{"compound": "trigonal IrLiS2", "space_group": "P-3m1", "method": "LDA", "remark": "without LO-TO splitting", "highest zone-center phonon [cm-1]": 367}
{"compound": "η-Mn3N2", "space_group": "I4/mmm", "system": "+1.5% biaxial strain in the (001) plane", "method": "r2SCAN", "magnetic moment [μB/atom]": 0.00}
{"compound": "trigonal CaCsSbBr6", "space_group": "P312", "method": "r2SCAN", "lowest optical phonon at the zone centre (negative if imaginary) [cm⁻¹]": 21.52, "mean electronic relative permittivity": 3.059, "long-wavelength refractive index (mean over directions)": 1.749, "birefringence (extraordinary less ordinary index)": -0.137}
{"compound": "orthorhombic Al4P3As", "space_group": "Pmm2", "method": "HSE06", "bulk modulus [GPa]": 87}
{"compound": "MgHg2S3", "space_group": "P3m1", "method": "CAM-B3LYP", "computed band gap [eV]": 3.49}
{"compound": "cubic CoAuP", "space_group": "F-43m", "method": "r2SCAN+rVV10", "magnetic moment [μB/atom]": 0.52}
{"compound": "hexagonal BiSeCl", "space_group": "P6_3mc", "system": "on the lattice of BiSeBr", "method": "HSE06+D3", "mean distance to the nearest neighbour [Å]": 2.867, "mean distance from the Cl site to its 3 nearest neighbours [Å]": 2.933}
{"compound": "rhombohedral Na2GeTeO6", "space_group": "R-3", "system": "on the lattice of Na2TiTeO6", "method": "PBEsol", "remark": "without LO-TO splitting", "highest zone-center phonon [cm-1]": 729}
{"compound": "rhombohedral ZnHg3Te4", "space_group": "R3m", "method": "SevenNet-0 (machine-learned potential)", "volume [Å³/atom]": 34.9}
{"compound": "tetragonal Sn3CGe2", "space_group": "I-4m2", "method": "r2SCAN", "density [g/cm³]": 5.905, "mean distance to the nearest neighbour [Å]": 2.463, "lattice constant a [Å]": 4.070, "lattice constant c [Å]": 17.43, "mean distance from the Sn site to its first shell of neighbours [Å]": 2.463}
{"compound": "SrCaGe2Se4", "space_group": "P2/m", "method": "HSE06", "computed band gap [eV]": 1.98}
{"compound": "SnSi7", "space_group": "Amm2", "method": "r2SCAN", "density [g/cm³]": 3.005, "mean distance to the nearest neighbour [Å]": 2.383, "lattice constant a [Å]": 3.942, "lattice constant b [Å]": 7.901, "lattice constant c [Å]": 11.19, "mean distance from the Sn site to its 4 nearest neighbours [Å]": 2.522}